DFT results

formula & case & functional & remark & result \\
\hline
amorphous indium-gallium oxide (1:5 In:Ga) & O atom (of a hydroxyl; neighbours Ga at 1.95 Å (which has 4 O), In at 2.23 Å (6 O); H at 0.982 Å; 0.98 Å from the defect) at an O vacancy holding two H (charge +2; as one H on metal and a hydroxyl; the missing O was bonded to 1 In and 2 Ga; nearest metals Ga at 1.8 Å, Ga at 1.9 Å, In at 2.3 Å, Ga at 3.1 Å and Ga at 3.3 Å) & LAK on r2SCAN geometries & such values missed their lab check; a learned potential made the glass; the sign means little, as η is near 1 & oxygen-17 quadrupolar coupling C_Q 5.52 MHz; electric field gradient asymmetry parameter 0.97 \\
amorphous gallium-zinc oxide (2:1 Ga:Zn) & O atom (bonded to 2 Ga and 1 Zn; 3.17 Å from the defect) at interstitial H (charge -1; as a hydroxyl; nearest metals Zn at 2.3 Å, Ga at 2.5 Å, Ga at 3.1 Å, Zn at 3.4 Å and Ga at 3.4 Å) & LAK on r2SCAN geometries & such values missed their lab check; a learned potential made the glass; metals trap two of the electrons & oxygen-17 quadrupolar coupling C_Q 5.14 MHz \\